{"formula": "Ti2AlN", "sg": "P63/mmc", "case": "interstitial C, most stable site, C replaces N and kicks it off its lattice site, C bonded to 6 Ti, displaced N off-lattice", "xc": "r²SCAN", "shortest C-Ti distance [Å]": 2.08, "distance of C from the nearest ideal N site (a vacated one) [Å]": 0.04}